Computed values

r2SCAN predicts that triclinic Mo18Ti2HfFeNiS41 (P1, #1) has an E_f of -0.96 eV per atom.